Simulation summary

V4C3 (space group R-3m)
functional: vdW-DF2
remark: doubtful: it includes the strain energy of another functional's geometry
total-energy difference E − E_Cmmm: -3.80 meV/atom

AlV (space group Cmcm)
functional: RPA@r²SCAN
total-energy difference E − E_Cmmm: 78.58 meV/atom